An N atom (in C8H21N2Si; bonded to H, C and Si; donating an H bond to O) of reacted SiH2(NHtBu)2 (split into C8H21N2Si (on O) and H (on Mo)) on Mo(110), with half a layer of O in threefold hollows (2×1) (coverage 0.55 per nm²) was studied in PBEsol ΔSCF on r²SCAN+rVV10 geometries (remark: not checked against measurements; other products may be lower), where its core-level N 1s binding-energy shift (relative to N bonded to H, C and Si in gaseous SiH2(NHtBu)2, after adding the adsorbate-free surface's work function) equals 0.13 eV.
interstitial H in the Si2N2O/Si(001) interface region (8.4 Å into the Si from interface 1, bonded to 2 Si at charge +1, bonded to 1 Si at charge -1) was studied in HISS (remark: one site in one model; shallow levels aren't counted), where its q(EF = E_VBM), Si equals 1 e and its stable charge q with the Fermi energy at the bottom of the Si conduction band equals -1 e.
the gas-phase abstraction Sc(N(CH3)2)3 + NH2 → Sc(CH3NCH2)(N(CH3)2)2 + NH3 was studied in PBE0-D3(BJ)//ωB97X-D3(BJ) (remark: the same calculation in ωB97M-V missed its lab check on activation energies; the saddle lies below the separated products), where its H(TS) − H(separated reactants) at 298 K on the doublet (S = 1/2) surface equals -135.7 kJ/mol.
The reaction O-Cu(dmap)* + H2 → O-CuH* + Hdmap (co-reactant's ligand exchange; following O-H* + Cu(dmap)2 → O-Cu(dmap)* + Hdmap; the grafted Cu is bonded to one O and one OH of the surface; dmap = 1-dimethylamino-2-propoxo) on α-cristobalite SiO2(101) with 4.9 Q3 silanols (single Si-OH) per nm² (cell cross-section 1.63 nm² parallel to the surface) was studied in ωB97M-V//r²SCAN+rVV10 (remark: r2SCAN+rVV10 missed its lab check on barriers; the reference surface relaxed to a lower form), where its ΔE‡ (from the adsorbed state) equals 1.30 eV, its TS energy vs. separated reactants equals 1.24 eV, its backward barrier from the adsorbed products equals 0.88 eV and its effective energy barrier including the desorption step (largest climb from any state to any later state) equals 1.96 eV.
Within r²SCAN+rVV10, single Y atom on freestanding monolayer 1H-MoTe2 with a V_Mo defect (remark: not checked against measurements; leaving the opening costs more) is found to have an Eb for penetration through the sheet, from the most stable site of 4.64 eV.
Within TASK, oxygen interstitial near the heterointerface of an amorphous Al2O3 film on amorphous InGaZnO4 (1.5 Å into the amorphous InGaZnO4 from interface 2, bonded to 1 In + 2 O at charge +2, bonded to 1 Al + 1 Ga + 1 In + 1 Zn at charge -2) (remark: one site in one model; not converged with the cell's size; the same calculation in HSE06 missed its lab check) is found to have a Hubbard U of the defect level, U_eff, with q = +1 as the middle charge state of 1.38 eV.
the reaction AlH2* → AlH* + H* on η2-CuAl(001) was studied in non-spin-polarized r²SCAN+rVV10//rev-vdW-DF2 (remark: the same calculation in rev-vdW-DF2 missed its lab check; these minima needn't be the lowest), where its ΔE‡_fwd relative to the local minimum adjoining the TS on the reactant side equals 0.357 eV and its reverse Ea from the product-side minimum next to the TS equals 0.093 eV.
Within LAK ΔSCF on r²SCAN geometries, an O atom (neighbours Ga at 1.90 Å (which has 4 O), Ga at 1.94 Å (4 O), Zn at 2.00 Å (4 O), Zn at 2.22 Å (4 O); 2.38 Å from the defect) at an O vacancy with one H 2.4 Å away (charge -1; as H on metal; the missing O was bonded to 3 Ga; the metals nearest to the vacant site are Ga at 1.5 Å, Ga at 1.7 Å, Ga at 2.1 Å, Ga at 3.1 Å and Zn at 3.4 Å) in amorphous gallium-zinc oxide (5:1 Ga:Zn) (remark: not checked against measurements; a learned potential made the glass; metals trap two of the electrons; without the cell's charged background, about 0.2 eV higher per unit of positive charge) is found to have an O 1s chemical shift in binding energy, referenced to the average of all O sites in the defect-free film of -0.71 eV.
Oxygen-site nitrogen in α-Ga2O3 (R-3c) (N relaxed into a vacancy–N_i-like complex with q = +5, phonon–electron scattering omitted, directional avg.) was studied in r²SCAN + T-matrix and Boltzmann transport (remark: this method missed its lab check on dopants that give free carriers; the defect's scattering is probably a little low), where its threshold defect concentration (10% decrease in lattice thermal conductivity κ_lat, 300 K) equals 1.4e+19 cm⁻³ and its threshold defect concentration (50% decrease in lattice thermal conductivity κ_lat, 300 K) equals 2.3e+20 cm⁻³.
Within r²SCAN+rVV10//rev-vdW-DF2, the reaction Co(iPr-amd)2(g) + 12 H2O2(g) → Co(s) + 12 CO2(g) + 4 HCN(g) + 27 H2(g) (iPr-amd: N,N'-diisopropylacetamidinate) (remark: this method missed its lab check, putting depositions too far uphill) is found to have a ZPE-uncorrected reaction energy (electronic energies only) of -17.90 eV, a Gibbs reaction energy at 200 °C, all gases at 1 bar each of -41.52 eV, a Gibbs reaction energy at 300 °C, all gases at 1 bar each of -45.27 eV and a Gibbs reaction energy at 400 °C, all gases at 1 bar each of -49.05 eV.
An In atom (bonded to 6 O at 2.11 to 2.24 Å) in amorphous indium-zinc oxide (5:1 In:Zn) (melt-quench model no. 7, without defects) was studied in HSE06 on r²SCAN geometries (remark: such values missed their lab check, which had only other elements; a learned potential made the glass), where its ¹¹⁵In quadrupolar coupling constant C_Q equals 122 MHz.
Within rev-vdW-DF2, the reaction Ir(acac)(CO)2* → Ir(CO)2* + acac* on Ir(211) precovered with 5.5 H per nm² (1.82 nm² cell, acac: acetylacetonate) (remark: this method missed its lab check on clean surfaces' barriers; an adsorbed state may be short-lived) is found to have an activation energy (Ea) relative to the adsorbed reactant state of 0.27 eV.
C-H bond scission in adsorbed CH to give C* + H* on Al/Ru-terminated RuAl(110) was studied in r²SCAN+rVV10//rev-vdW-DF2 (remark: the same calculation in rev-vdW-DF2 missed its lab check; the slab's lower magnetic state isn't used), where its activation energy (Ea) relative to the adsorbed reactant state equals 0.96 eV.
Within HSE06 ΔSCF on r²SCAN+rVV10 geometries, a C atom (in C2H5Zn; bonded to 3 H and C) of the adsorbed product of the step S-H* + ZnEt2 → S-ZnEt* + C2H6 on zinc-blende ZnS(110), with one H2S for each top Zn, a third of them split into SH and H (coverage 0.82 per nm²) (remark: not checked against measurements; the surface is metastable, as it has a lower form; the product may have lower forms) is found to have a C 1s CLS referenced to C bonded to 3 H and C in the free ZnEt2 molecule of -1.61 eV.
A Ga atom (bonded to 4 O; 3.84 Å from the defect) at an O vacancy holding one H (charge +1; as H on metal; the missing O was bonded to 2 In and 1 Ga; nearest metals Ga at 1.7 Å, In at 2.2 Å, In at 2.3 Å, In at 3.6 Å and In at 3.7 Å) in amorphous In-Ga oxide (In:Ga = 1:1) was studied in HSE06 on r²SCAN geometries (remark: such values missed their lab check; a learned potential made the glass; the sign means little, as η is near 1), where its ⁷¹Ga quadrupole coupling constant (C_Q) equals -17.9 MHz.
Within RPBE//r²SCAN+rVV10, the reaction 1/2 N2(g) → N(surface) on Rh(111) + 16.1 N/nm² (adsorbed on the bare surface) (simulation cell with a 0.75 nm² cross-section parallel to the surface) (remark: r2SCAN+rVV10 missed its lab check; a rebuilt layer, which a real surface needn't reach; r2SCAN+rVV10's magnetism here may be an artefact) is found to have a cumulative average reaction energy up to this coverage, starting from zero of 0.92 eV and a ΔEr averaged over the coverage interval starting at 12.1 nm⁻² and ending at this coverage of 1.32 eV.